HSE06 predicts that the (010) surface of NaO2Cl (space group C2/c) (12.9 Å film) has an electron affinity of 1.06 eV.
r2SCAN predicts that NpSi2 (space group C2/c) has a density of states within about 0.4 eV of the Fermi level of 0.708 states/eV per atom and a largest spin moment on one atom of 3.659 μB.
HISS gives a Na5HCl4(100) slab (space group I4/mmm) (5.9 Å film) an electron affinity of 1.48 eV.
r2SCAN+SOC gives As-site Te (3-fold site) in Ba2PtAs2 (space group C2/m) (1 in 12) a density of states within about 0.4 eV of the Fermi level of 0.385 states/eV per atom.
r2SCAN+rVV10 gives a RaAs2O6(10-11) slab (space group P-31m) (13.9 Å film) (remark: doubtful: the cell isn't fully relaxed) an electron affinity of 3.10 eV.
HISS gives a Cs2TeI4(101) slab (space group I4/mmm) (6.4 Å film) a computed band gap of 3.00 eV.
r2SCAN gives a Te(0001) slab (space group P3121) (6.0 Å film) a mean distance to the nearest neighbour of 3.115 Å, a distance between the film's outermost nuclei of 3.252 Å and a shortest distance between two atoms of 3.115 Å.
N12 gives Ni6AuAg3In2 (space group P3m1) a formation energy of 0.09 eV per atom.
HSE06 gives P-site As (next to 4 N) in P4N6O (space group Pnnm) (1 in 16) a substitution energy of 3.18 eV.
r2SCAN+SOC predicts that Mg-site Ca in Mg2YPt9 (space group P4/mmm) (1 in 4) (remark: doubtful: it includes the strain energy of another functional's geometry) has a substitution energy of 0.08 eV.
r2SCAN gives SrZnO2 (space group P3121) a formation energy of -2.30 eV per atom.
BEEF-vdW predicts that La2Rh2Au (space group Cmmm) has a density of states within about 0.4 eV of the Fermi level of 0.641 states/eV per atom.
r2SCAN predicts that Nb3Ni5Sb5 (space group C2) has a lattice constant a of 13.04 Å, a lattice constant b of 5.945 Å and a lattice constant c of 9.236 Å.
HSE06 predicts that a Pt2CuZn(100) slab (space group I4/mmm) (5.9 Å film) has a computed band gap of 0.00 eV.
r2SCAN predicts that the (001) surface of Fe2Ge (space group I4/mmm) (11.6 Å film) has a mean distance to the nearest neighbour of 2.471 Å, a distance between the film's outermost nuclei of 9.976 Å and a shortest distance between two atoms of 2.434 Å.
LDA gives neutral P on the In site (next to 2 As and 2 P) in In3Ga3P4As2 (space group Pmm2) (24-atom cell, from the pure elements) (remark: doubtful: it includes the strain energy of another functional's geometry) a formation energy of 2.10 eV.
MACE-MPA-0 (machine-learned potential) predicts that SrRh2O6 (space group P-31m) has a formation energy of -1.33 eV per atom.
evGW0@r2SCAN predicts that orthorhombic BaSi2 (space group Pnma) has a computed widest gap near the Fermi level of 1.499 eV and a computed gap between filled and empty levels of 1.499 eV. When BaSi2 (Pnma) is measured, the band gap is 1.3 eV.
mBEEF gives N-site C in SrIrBN (space group P4/nmm) (1 in 8) a density of states within about 0.4 eV of the Fermi level of 0.464 states/eV per atom.
r2SCAN+rVV10 predicts that an elpasolite Rb2NaNiF6(110) slab (11.8 Å film) has a largest spin moment on one atom of 2.116 μB.
r2SCAN gives a neutral missing H atom in SrPtH4 (space group Immm) (36-atom cell) a mean outward shift of the defect site's first shell of neighbours of -0.015 Å and a largest shift of a host atom of 0.175 Å.
optB86b-vdW predicts that Rh substituting for Ta in 2H-TaS2 (space group P63/mmc) (1 in 8) (remark: doubtful: it includes the strain energy of another functional's geometry) has a substitution energy of 1.65 eV.
HSE06 gives neutral Sc on the Si site in Sc6Si2Te3Se (space group P-1) (36-atom cell) a density of states within about 0.4 eV of the Fermi level of 0.376 states/eV per atom.
MS-B86bl predicts that HfScAs (space group Pmm2) has a reflectance at 589 nm of 46.87 %, a refractive index at 589 nm of 2.933, a refractive index at 193 nm of 1.762 and an extinction coefficient at 193 nm of 2.440.
r2SCAN gives BaMo2WSe3 (space group P21/m) a volume of 22.8 Å³ per atom.
r2SCAN gives InGa4Al (space group C2/m) (remark: doubtful) a density of states within about 0.2 eV of the Fermi level of 0.352 states/eV per atom.
r2SCAN+SOC predicts that CaAgGe2 (space group P21/m) (remark: doubtful: it includes the strain energy of another functional's geometry) has a formation energy of -0.38 eV per atom.
r2SCAN gives a BaLa2Zn3(110) slab (space group P4/mmm) (5.3 Å film) (remark: doubtful) a density of states within about 0.2 eV of the Fermi level of 1.123 states/eV per atom.
r2SCAN gives Zr3TiO8 (space group I-42m) a lattice constant a of 5.046 Å and a lattice constant c of 10.46 Å.
r2SCAN predicts that neutral Bi on the Se site in Bi2Se3 (space group R-3c) (30-atom cell, Se-rich) (remark: doubtful: it includes the strain energy of another functional's geometry) has a formation energy of 2.94 eV.
PET-OMat-S (machine-learned potential) gives a neutral missing Ta atom (site 3 of 3) in TiTa3NbC5 (space group Cm) (30-atom cell, from the pure elements) a formation energy of 4.40 eV.
HLE17 predicts that HfNb2Sb (space group Cmcm) has a density of states within about 0.2 eV of the Fermi level of 0.801 states/eV per atom.